monoclinic ZrO2 (P21/c), N on O's site next to Ta on Zr's site, charge +1, spin 1/2, on the O site with 3 Zr at a mean 2.09 Å, about C1 symmetry, nucleus: O with 1 Ta at 2.20 Å and 3 Zr at 2.20 to 2.30 Å, 2.84 Å from the atom with the most spin / HSE06 (remark: this charge is never the stable one) / PAW-sphere p spin population of the atom 0.018 electrons
alpha-Al2O3 (R-3c), defect pair of a N-for-O substitution and a F-for-O substitution (N_O–F_O), charge +1, spin 1/2, about C1 symmetry, nucleus: O with 4 Al at 1.85 to 2.03 Å, 2.72 Å from the atom with the most spin / HSE06 / PAW-sphere p spin population of the atom 0.031 electrons
wurtzite AlN (P63mc), B on Al's site next to a vacancy of Al, charge -1, spin 1, about C1 symmetry, nucleus: N with 1 B at 1.59 Å and 2 Al at 1.94 to 1.95 Å, with the most spin / HSE06 / PAW-sphere p spin population of the atom 0.523 electrons
ferroelectric orthorhombic HfO2, defect pair of a native O interstitial and a Zr-for-Hf substitution (O_i–Zr_Hf), charge +1, spin 1/2, about C1 symmetry, nucleus: O with 2 Hf at 2.06 to 2.10 Å and 1 Zr at 2.18 Å, 3.4 Å from the atom with the most spin / HSE06 (remark: this charge is never the stable one; the electron may be partly the host's own) / PAW-sphere p spin population of the atom 0.019 electrons